DFT results

Within r2SCAN, WRh(101) (P4/mmm) (d_slab = 6.7 Å) is found to have a work function Φ of 5.2 eV.
A Hf-on-Y substitution (Hf_Y) in YWN3 (P21/m) (site fraction 1/8) was studied in r2SCAN, where its calculated largest energy gap near the Fermi level equals 1.582 eV and its calculated energy of the lowest unoccupied state relative to the highest occupied state equals 0.000 eV.
Cs2PbBrI3(001) (Immm) (d_slab = 9.5 Å) was studied in r2SCAN, where its IP equals 5.2 eV.
Within PBEsol, Fe2Ga3(0001) (P-3m1) (d_slab = 19.5 Å) is found to have a work function Φ of 4.6 eV.
Within PBEsol, Ag2GaBO4 (I-4) is found to have a compression modulus of 153 GPa.
Within vdW-DF-cx, the (100) surface of Co4Ni3 (Immm) (6.1 Å film) (remark: doubtful: it includes the strain energy of another functional's geometry) is found to have a specific surface energy of 3.3 J/m^2.
Y2IrRh3Ge4 (C222) was studied in HSE06, where its near-Fermi-level density of states (DOS, window half-width ≈ 0.4 eV) equals 0.308 states/eV per atom.
Within PBEsol, a neutral Ga antisite on the Sb site (Ga_Sb) in GaGeSb (R-3m) (supercell size: 24 atoms) is found to have a near-Fermi-level density of states (DOS, window half-width ≈ 0.4 eV) of 0.226 states/eV per atom.
Pt2AgGa2(100) (P4/mbm) (d_slab = 11.1 Å) was studied in PBEsol, where its specific surface energy equals 1.7 J/m^2.
Cd substituting for V in NbVO5 (Pnma) (1 in 4) was studied in r²SCAN0 (remark: doubtful), where its calculated largest energy gap near the Fermi level equals 2.650 eV.
Within r²SCAN+rVV10, full-Heusler NbNi2Sn(110) (d_slab = 6.5 Å) is found to have a work function Φ of 4.8 eV.
Within r2SCAN, a (100) slab of Ti3Al (trititanium aluminide) (I4/mmm) (d_slab = 5.9 Å) is found to have a mean nearest-neighbour distance of 2.741 angstrom, a film thickness measured between the outermost atomic centers of 3.802 angstrom and a separation of the closest pair of atoms of 2.740 angstrom.
Within SG4, Ca5Zn4Ga (P4/mmm) (remark: doubtful: it includes the strain energy of another functional's geometry) is found to have a heat of formation of -0.2 eV/atom.
BaPt2P (Fddd) was studied in PBEsol, where its calculated energy band gap equals 0.0 eV.
An ultrathin sheet of Al2Te5 (C2/m) (2 layers thick) was studied in r²SCAN+D3(BJ), where its cleaving energy equals 0.3 J/m^2.
The neutral B interstitial (B_i) in La2AgGa2 (C2/m) (supercell size: 30 atoms) was studied in HISS, where its near-Fermi-level density of states (DOS, window half-width ≈ 0.4 eV) equals 0.483 states/eV per atom.
Within PET-OMAD-S (machine-learned potential), a Zn-on-Hg substitution (Zn_Hg) in BaHg2 (Imma) (site fraction 1/16) is found to have a substitution energy of 0.5 eV.
Y2ScAg (P4/mmm) was studied in r2SCAN, where its near-Fermi-level density of states (DOS, window half-width ≈ 0.4 eV) equals 1.392 states/eV per atom.
Within HSE06, the (110) surface of Sc2FePt (P4/mmm) (6.7 Å film) is found to have a calculated energy band gap of 0.0 eV.
Within r²SCAN+D4, an ultrathin sheet of LiTlCl4 (C2/m) (2 layers thick) (remark: doubtful) is found to have a harmonic average of the effective mass of holes over crystal directions of 1.520 m₀.
Within r2SCAN, RbKPt2O4(010) (Amm2) (d_slab = 11.8 Å) is found to have a specific surface energy of 0.2 J/m^2.
Mn3Co2Te6 (R-3) was studied in PET-OMat-S (machine-learned potential), where its compression modulus equals 41 GPa.
V2Mo3Cr4 (P-3m1) was studied in HSE06 (remark: doubtful: it includes the strain energy of another functional's geometry), where its heat of formation equals 0.4 eV/atom.
Within EV93, AuCuIn4(101) (P4/mmm) (d_slab = 11.1 Å) is found to have a work function Φ of 3.5 eV.